r2SCAN run on oxygen vacancy near the interface of silicon (111) with SiO₂, 2-coordinated site (all Si) in amorphous SiO₂, 4.5 Å away from interface 1 (remark: one site in one model; one charge is only metastable; the same calculation in HSE06 missed its lab check) finished: E(+2/+1) − E_V, with E_V of Si = -0.97 eV, E(+2/0) − E_V, with E_V of Si = -1.53 eV, E(+1/0) − E_V, with E_V of Si = -2.09 eV
r2SCAN run on Hf on Si's site near the interface of Hf0.5Zr0.5O2/SiO2 on Si(001), 0.1 Å into the amorphous Hf0.5Zr0.5O2 from interface 2, the first interface of SiO2 with Hf0.5Zr0.5O2, at a site bonded to 4 O (remark: one site in one model; one charge is only metastable; not converged with the cell's size; the same calculation in HSE06 missed its lab check) finished: E(0/-1) − E_V, with E_V of Si = 2.01 eV